Calculated properties

- Gd2Sn intermetallic (No. 194), transition: Curie: r2SCAN energy of the spin-disordered state relative to the magnetically ordered state 146 meV per spin, ratio of spin-disordered to spin-ordered local moment magnitude 98 %, pressure change ΔP induced by magnetic disorder -0.1 GPa